First-principles data

formula; space group; theory; remark; formation energy [eV/atom]; lab value
Ni1 Pt2 Te6; No. 148; HSE06; doubtful: it includes the strain energy of another functional's geometry; -0.42; -
Al1 Ga4 In1 Ni6; No. 139; optB86b-vdW; -; -0.37; -
Ag1 Ba1 Ge1 In2; No. 44; PET-OMat-S (machine-learned potential); -; -0.35; -
Ba5 S2 Se4 Sr1; No. 12; PET-OMAD-S (machine-learned potential); -; -2.05; -
Ga8 P5 Sb3; No. 6; r2SCAN+SOC; doubtful: it includes the strain energy of another functional's geometry; -0.34; -
C6 Mo1 Ta4 V1; No. 164; LDA; doubtful: it includes the strain energy of another functional's geometry; -0.50; -
CaLaIrCu; P3m1; r2SCAN; -; -0.43; -
Li1 Sb4 Y2; No. 115; HSE06; -; -0.82; -
WTaNbRu3; P4mm; MACE-MPA-0 (machine-learned potential); -; -0.13; -
VFeBi; P63/mmc; PBEsol; -; 0.45; -
InGa4P5; I-4m2; r2SCAN+D4; -; -0.47; -
Cu3 La1 Si1; No. 99; MACE-MPA-0 (machine-learned potential); -; -0.36; -
Be1 Br3 I1 Zn1; No. 1; r2SCAN+D3(BJ); -; -1.14; -
silicon dioxide; No. 82; r2SCAN; -; -3.01; SiO2 (α-quartz, P3121): formation enthalpy -910.4 kJ/mol (single crystal, 298 K)
Al3 Ga1 Pt4; No. 229; PET-OMat-S (machine-learned potential); -; -0.81; -
Au1 Bi3 Pt1; No. 11; PBEsol; -; -0.14; -